a-InGaO (In:Ga = 1:1), Ga atom (bonded to 5 O; 3.65 Å from the defect) at interstitial H (charge -1; as H on metal; nearest metals In at 1.8 Å, In at 2.1 Å, Ga at 2.7 Å, In at 3.2 Å and Ga at 3.4 Å); DFT-r2SCAN (remark: such values missed their lab check; a learned potential made the glass; usually not the lowest form at this charge; includes a lasting rearrangement of the glass); quadrupole coupling C_Q of ⁷¹Ga: -11.0 MHz; field-gradient asymmetry η: 0.63
a-InGaO (In:Ga = 1:5), Ga atom (bonded to 5 O; to 4 O without the defect; 3.28 Å from the defect) at an O vacancy (charge +2; the missing O was bonded to 3 Ga; nearest metals Ga at 1.7 Å, Ga at 2.1 Å, Ga at 2.2 Å, Ga at 2.5 Å and Ga at 3.3 Å); LAK on r²SCAN geometries (remark: such values missed their lab check; a learned potential made the glass); quadrupole coupling C_Q of ⁷¹Ga: 14.3 MHz
amorphous In-Ga-Zn-O (In:Ga:Zn = 2:3:1), Ga atom (bonded to 4 O; 3.42 Å from the defect) at an O vacancy (charge +2; the missing O was bonded to 1 In, 2 Ga and 1 Zn; nearest metals In at 2.0 Å, Ga at 2.0 Å, Zn at 2.2 Å, Ga at 2.4 Å and Ga at 3.4 Å); LAK on r²SCAN geometries (remark: such values missed their lab check; a learned potential made the glass; includes a lasting rearrangement of the glass); quadrupole coupling C_Q of ⁷¹Ga: 28.8 MHz
a-GaZnO (Ga:Zn = 2:1), Ga atom (bonded to 4 O; 3.73 Å from the defect) at an O vacancy holding one H (charge -1; as H on metal; the missing O was bonded to 3 Ga; nearest metals Ga at 1.2 Å, Ga at 1.8 Å, Ga at 2.8 Å, Ga at 2.9 Å and Zn at 3.5 Å); DFT-r2SCAN (remark: such values missed their lab check; a learned potential made the glass; metals trap two of the electrons; the sign means little, as η is near 1); quadrupole coupling C_Q of ⁷¹Ga: 11.3 MHz; field-gradient asymmetry η: 0.96
a-GaZnO (Ga:Zn = 5:1), Ga atom (bonded to 4 O; 2.40 Å from the defect) at an O vacancy holding two H (charge +2; as one H on metal and a hydroxyl; the missing O was bonded to 3 Ga; nearest metals Ga at 1.8 Å, Ga at 2.0 Å, Ga at 2.2 Å, Ga at 3.1 Å and Zn at 3.6 Å); DFT-r2SCAN (remark: such values missed their lab check; a learned potential made the glass; the sign means little, as η is near 1); quadrupole coupling C_Q of ⁷¹Ga: 12.1 MHz; field-gradient asymmetry η: 0.96
amorphous In-Ga-Zn-O (In:Ga:Zn = 1:4:1), Ga atom (bonded to 4 O; 3.63 Å from the defect) at interstitial H (charge -1; as H on metal; nearest metals Ga at 1.8 Å, In at 1.9 Å, Ga at 2.2 Å, Ga at 3.2 Å and Ga at 3.3 Å); HSE06 on r²SCAN geometries (remark: such values missed their lab check; a learned potential made the glass; usually not the lowest form at this charge; includes a lasting rearrangement of the glass); quadrupole coupling C_Q of ⁷¹Ga: 14.6 MHz
a-InGaO (In:Ga = 2:1), Ga atom (with a share of the trapped electrons; neighbours O at 1.88, 1.94 and 1.95 Å; nearest metal In at 2.73 Å; 1.62 Å from the defect) at an O vacancy holding one H (charge -1; as H on metal; the missing O was bonded to 2 In and 1 Ga; nearest metals Ga at 1.6 Å, In at 1.9 Å, In at 2.4 Å, In at 3.1 Å and Ga at 3.1 Å); HSE06 on r²SCAN geometries (remark: such values missed their lab check; a learned potential made the glass; metals trap two of the electrons, and in HSE06 such forms are almost never as stable as charge +1); quadrupole coupling C_Q of ⁷¹Ga: -23.1 MHz; field-gradient asymmetry η: 0.18
a-InGaO (In:Ga = 1:2), Ga atom (neighbours O at 1.87, 1.96, 1.97 and 2.00 Å; H at 1.70 Å; nearest metal Ga at 3.04 Å; 1.7 Å from the defect) at an O vacancy holding one H (charge -1; as H on metal; the missing O was bonded to 3 In and 1 Ga; nearest metals Ga at 1.8 Å, In at 2.2 Å, In at 2.4 Å, In at 2.7 Å and Ga at 2.8 Å); HSE06 on r²SCAN geometries (remark: such values missed their lab check; a learned potential made the glass; metals trap two of the electrons, and in HSE06 such forms are almost never as stable as charge +1; includes a lasting rearrangement of the glass; the sign means little, as η is near 1); quadrupole coupling C_Q of ⁷¹Ga: -8.6 MHz; field-gradient asymmetry η: 0.90
amorphous In-Ga-Zn-O (In:Ga:Zn = 1:1:2), Ga atom (bonded to 4 O; 3.87 Å from the defect) at interstitial H (charge -1; as a hydroxyl; nearest metals Ga at 2.3 Å, Zn at 2.4 Å, In at 3.0 Å, Ga at 3.1 Å and In at 3.1 Å); LAK on r²SCAN geometries (remark: such values missed their lab check; a learned potential made the glass; it may ionize in a larger cell; metals trap two of the electrons, and in HSE06 such forms are almost never as stable as charge +1); quadrupole coupling C_Q of ⁷¹Ga: 8.8 MHz
amorphous-phase Ga₂O₃, Ga atom (bonded to 4 O at 1.80 to 1.85 Å) (the lower in coupling of 2 such), defect-free, melt-quenched sample 6; HSE06 on r²SCAN geometries (remark: such values missed their lab check; a learned potential made the glass); quadrupole coupling C_Q of ⁷¹Ga: -12.7 MHz
a-GaZnO (Ga:Zn = 1:1), Ga atom (bonded to 4 O at 1.81 to 1.87 Å) (the 2nd highest in coupling of 3 such), defect-free, melt-quenched sample 8; DFT-r2SCAN (remark: such values missed their lab check; a learned potential made the glass); quadrupole coupling C_Q of ⁷¹Ga: 10.2 MHz; field-gradient asymmetry η: 0.12
InGaZnO₄ quenched into the amorphous state at 3 K ps⁻¹, Ga atom (bonded to 4 O; 3.83 Å from the defect) at an O vacancy with one H 3.4 Å away (charge -1; as H on metal; the missing O was bonded to 2 Ga and 2 Zn; the metals nearest to the vacant site are Zn at 1.3 Å, Zn at 1.6 Å, Ga at 2.3 Å, In at 2.8 Å and Ga at 3.2 Å); HSE06 on r²SCAN geometries (remark: such values missed their lab check; a learned potential made the glass; it may ionize in a larger cell; metals trap two of the electrons, and in HSE06 such forms are almost never as stable as charge +1; the sign means little, as η is near 1); quadrupole coupling C_Q of ⁷¹Ga: 18.7 MHz
amorphous In-Ga-Zn-O (In:Ga:Zn = 3:2:1), Ga atom (with a share of the trapped electrons; neighbours O at 1.85, 1.89 and 2.02 Å; nearest metal In at 2.63 Å; 1.53 Å from the defect) at an O vacancy (charge 0; the missing O was bonded to 1 In and 2 Ga; nearest metals Ga at 1.5 Å, In at 1.9 Å, Ga at 2.2 Å, Ga at 3.4 Å and Ga at 3.5 Å); HSE06 on r²SCAN geometries (remark: such values missed their lab check; a learned potential made the glass; the sign means little, as η is near 1); quadrupole coupling C_Q of ⁷¹Ga: 22.6 MHz; field-gradient asymmetry η: 1